DFT results

6H-SiC; GGA-PBEsol; structural energy difference relative to the P3m1 form -0.23 meV/atom
TaC in P63mc, started as P63mc (form 2); PET-OMAD-S (machine-learned potential); structural energy difference relative to the P3m1 form 0.61 meV/atom
CuPt-ordered InP₀.₅As₀.₅; GFN1-xTB (tight binding); structural energy difference relative to the P3m1 form -6.39 meV/atom
MoC in P6₃mc, No. 186; PET-MAD-S 1.6 (machine-learned potential); structural energy difference relative to the P3m1 form -58.11 meV/atom
TlAgSe₂ in I4̄2d, No. 122; vdW-DF-cx (remark: doubtful: it includes the strain energy of another functional's geometry); structural energy difference relative to the P3m1 form -44.61 meV/atom
ordered Mg₀.₇₅Zn₀.₂₅O in R3̄m, No. 166; DFT-LDA; structural energy difference relative to the P3m1 form -88.32 meV/atom
ordered Cd₀.₅Zn₀.₅Se in P4̄m2, No. 115; GGA-PBE; structural energy difference relative to the P3m1 form -13.93 meV/atom
ordered Cd₀.₅Zn₀.₅S in P4̄m2, No. 115; DFT-LDA; structural energy difference relative to the P3m1 form -19.23 meV/atom